Computed values

## TiN(100) (clean surface), bis(tert-butylimido)bis(dimethylamido)molybdenum adsorbed on a full inhibitor layer of trimethoxy(propyl)silane (bound by Si(nPr)(OMe)3 → SiC5H13O2* + CH3O*; 1.7 per nm²), surface cell area 1.78 nm²
transition-state theory on r2SCAN+rVV10 results
remark: not checked against measurements; its electronic state is in doubt; with estimated vibrations
log10 of the molecular desorption rate constant in s⁻¹ at 150 °C: 12.5

## amorphous Si3N4 with surface densities of 4.3 NH2 and 4.3 NH per nm², tricarbonyl(trimethylenemethane)ruthenium adsorbed on a full inhibitor layer of HCOOH (bound by HCOOH + NH2* → CHO2* + NH3; 4.3 per nm²), surface cell area 1.16 nm²
transition-state theory on rev-vdW-DF2//r2SCAN+rVV10 results
remark: not checked against measurements; one patch of a glass that a learned potential made; the slab has a lower form; with estimated vibrations
log10 of the molecular desorption rate constant in s⁻¹ at 150 °C: 12.5